Calculated properties

NiPd2O4 (Cmmm) by GGA-PBEsol => heat of formation -0.43 eV/atom
NaICl6 (R-3) by HSE => heat of formation -0.52 eV/atom
Ni2PtCoFe2 (P4mm) by PET-OMat-S (machine-learned potential) => heat of formation -0.04 eV/atom
Ga4N3As (Pmm2) by HSE => heat of formation -0.28 eV/atom
Ga3InPSb3 (P3m1) by GGA-PBEsol => heat of formation -0.07 eV/atom
Cd2LaCaSi2 (Imm2) by MACE-MPA-0 (machine-learned potential) => heat of formation -0.40 eV/atom
HgCd2Mg3Te6 (P3m1) by r2SCAN+SOC (remark: doubtful: it includes the strain energy of another functional's geometry) => heat of formation -0.75 eV/atom
TaNO (I41md) by RPA@r2SCAN => heat of formation -1.93 eV/atom